Computed values

r²SCAN gives LiFeAlH6 in R3 an average volume per atom of 7.2 Å3/atom.